reaction Al(N(CH3)2)Cl* → Al(N(CH3)2)* + Cl* on Al-terminated θ-CuAl2(001) by RPBE//rev-vdW-DF2 (remark: the surface itself rearranges) -> activation energy from the adsorbed reactant 0.95 eV
conversion of Ta(NH2)Cl4* to Ta(HCl)(NH)Cl3* on N-terminated ε-TaN(10-11) by RPBE//rev-vdW-DF2 (remark: a bond is so stretched that an adsorbate may be little more than its pieces; the barrier may be far too high, as the path may not begin at the reactant's lowest pose) -> activation energy from the adsorbed reactant 1.36 eV
MoCl5(ads) → MoCl4(ads) + Cl(ads) on Mo(110) at a Cl precoverage of 5.3 nm⁻², surface cell area 1.12 nm² by r2SCAN+rVV10//rev-vdW-DF2 (remark: the same calculation in rev-vdW-DF2 missed its lab check on clean surfaces' barriers; the layer rearranges into a higher form than its reference, and a lower one may exist; it may split as it lands; the barrier may be too low, as DFT didn't follow the whole path) -> activation energy from the adsorbed reactant 0.41 eV, activation energy of the reverse reaction from the separately adsorbed products 1.56 eV
reaction NbCp(CO)4* → Nb(cyclo[CCHCHCHCH])(CO)4* + H* on Si-terminated NbSi2(10-12) precovered with 15.6 Nb per nm², surface cell area 2.05 nm² by RPBE//rev-vdW-DF2 (remark: the surface itself rearranges; it may split as it lands; the barrier may be too high, as the path starts above the reactants' lowest state) -> activation energy from the adsorbed reactant 2.44 eV
the reaction Mo(NH2)(CO)3* → Mo(NH2)(CO)2* + CO* on Mo/N-terminated β-Mo2N(001) by RPBE//rev-vdW-DF2 -> activation energy from the adsorbed reactant 0.29 eV
the reaction SiBrI2* → SiI2* + Br* on Si-terminated C49-TiSi2(021) (axes a < c < b) by rev-vdW-DF2 (remark: this method missed its lab check; the surface itself rearranges; an adsorbate has partly split; the barrier may be far too high, as the path may not begin at the reactant's lowest pose; an earlier saddle may be higher) -> activation energy from the adsorbed reactant 0.59 eV
the reaction Al(N(CH3)2)2(dmap)* → Al(N(CH3)2)(dmap)* + N(CH3)2* on Al/Ni-terminated NiAl(110), dmap: 1-dimethylamino-2-propoxide by RPBE//rev-vdW-DF2 -> activation energy from the adsorbed reactant 0.61 eV, transition-state energy referenced to the vapor-phase reactant 0.36 eV
CCCC* dissociation to 2 C2* on the Si termination of CoSi2(111) by RPBE//rev-vdW-DF2 (remark: the surface itself rearranges) -> activation energy from the adsorbed reactant 0.60 eV
reaction SiHCl2* → SiHCl* + Cl* on Si-terminated ZrSi2(021) (axes c < a < b) by optB88-vdW//rev-vdW-DF2 (remark: the same calculation in rev-vdW-DF2 missed its lab check) -> activation energy from the adsorbed reactant 0.41 eV
the reaction CH3NCH* → CH2NCH* + H* on Ir(111) by optB88-vdW//rev-vdW-DF2 (remark: the same calculation in rev-vdW-DF2 missed its lab check) -> activation energy from the adsorbed reactant 0.92 eV
Ti(NH3)I(ads) → Ti(NH3)(ads) + I(ads) on TiN(100) with mixed N/Ti termination by RPBE//rev-vdW-DF2 (remark: the top lies below the separated reactants or products) -> activation energy from the adsorbed reactant 0.50 eV
the reaction SiH3F* → SiH2F* + H* on Mo/Si-terminated tetragonal MoSi2(110) by r2SCAN+rVV10//rev-vdW-DF2 (remark: the same calculation in rev-vdW-DF2 missed its lab check; it probably has a faster way to split; the top lies below the separated reactants or products) -> activation energy from the adsorbed reactant 0.04 eV, transition-state energy referenced to the vapor-phase reactant -1.45 eV
CH3C(CH2)N* → CH3C(CH)N* + H* on the Si-terminated Mo3Si(110) surface by RPBE//rev-vdW-DF2 -> activation energy from the adsorbed reactant 0.98 eV
Rh(CO)2* dissociation into Rh(CO)* and CO* on Rh(211) by rev-vdW-DF2 (remark: this method missed its lab check) -> activation energy from the adsorbed reactant 0.19 eV
the reaction RuCl4* → RuCl3* + Cl* on Ru(0001) by RPBE//rev-vdW-DF2 (remark: it probably has a faster way to split; further bonds break past the saddle) -> activation energy from the adsorbed reactant 0.28 eV, transition-state energy referenced to the vapor-phase reactant -3.63 eV
CHCHCCCH* → CHCCCH* + CH* on Si-terminated IrSi(011) (lattice parameters b < a < c) by optB88-vdW//rev-vdW-DF2 (remark: the same calculation in rev-vdW-DF2 missed its lab check) -> activation energy from the adsorbed reactant 1.84 eV
H atom transfer from adsorbed SiH2CH3 to the Si-terminated (112) surface of tetragonal WSi2, leaving SiHCH3* by rev-vdW-DF2 (remark: this method missed its lab check; the saddle has no imaginary mode on a rigid slab) -> activation energy from the adsorbed reactant 0.22 eV
dissociation of adsorbed CH2C into adsorbed CHC and an adsorbed H atom on Si-terminated MnP-type RhSi(011) (axes b < a < c) by RPBE//rev-vdW-DF2 -> activation energy from the adsorbed reactant 1.29 eV
Ni(CO)2_ad → Ni(CO)_ad + CO_ad on NiSi(010) (Ni/Si-term., b < a < c) by optB88-vdW//rev-vdW-DF2 (remark: the same calculation in rev-vdW-DF2 missed its lab check) -> activation energy from the adsorbed reactant 0.04 eV
AlBr2Cl(ads) → AlBrCl(ads) + Br(ads) on Al3Sc(111) with mixed Al/Sc termination by optB88-vdW//rev-vdW-DF2 (remark: the same calculation in rev-vdW-DF2 missed its lab check) -> activation energy from the adsorbed reactant 0.12 eV, transition-state energy referenced to the vapor-phase reactant -1.91 eV
*SiH2CH3 → *SiHCH3 + *H over Ni(111) by r2SCAN+rVV10//rev-vdW-DF2 (remark: the same calculation in rev-vdW-DF2 missed its lab check) -> activation energy from the adsorbed reactant 0.05 eV
fragmentation of surface-bound SiHN(C(CH3)(NCH(CH3)2))(CH(CH3)2) into the adsorbates N,N'-diisopropylacetamidinate and SiH on the cobalt/silicon-terminated (100) face of CoSi, iPr-amd: N,N'-diisopropylacetamidinate by r2SCAN+rVV10//rev-vdW-DF2 (remark: the same calculation in rev-vdW-DF2 missed its lab check; the slab's lower magnetic state isn't used) -> activation energy from the adsorbed reactant 0.17 eV
bond cleavage in adsorbed SiI2N(C(CH3)(NCH(CH3)2))(CH(CH3)2) yielding the adsorbates iPr-amd and SiI2 on silicon-terminated NiSi2(111), iPr-amd: N,N'-diisopropylacetamidinate by r2SCAN+rVV10//rev-vdW-DF2 (remark: the same calculation in rev-vdW-DF2 missed its lab check; a reactant or product has no intact minimum; further bonds break past the saddle) -> activation energy from the adsorbed reactant 0.86 eV
*H2O → *OH + *H over Cu(111) by rev-vdW-DF2 (remark: this method missed its lab check) -> activation energy from the adsorbed reactant 1.24 eV, transition-state energy referenced to the vapor-phase reactant 0.93 eV